Simulation summary

formula; case; method; length of the Nb–N bond that is cleaved in the reaction [Å]; Nb–N Mayer BO (bond cleaved in the reaction); length of the H–N bond that is cleaved in the reaction [Å]; H–N Mayer BO (bond cleaved in the reaction); separation of the niobium and nitrogen atoms between which the reaction forms a bond [Å]; Mayer bond order for the niobium–nitrogen bond established in the course of the reaction
product adduct Nb(N(CH3)2)4(NH2NH)···HN(CH3)2 of the gas-phase protolysis of Nb(N(CH3)2)5 by N2H4; spin singlet; ωB97X-D3(BJ); 2.44; 0.35; 2.26; 0.00; 2.07; 0.91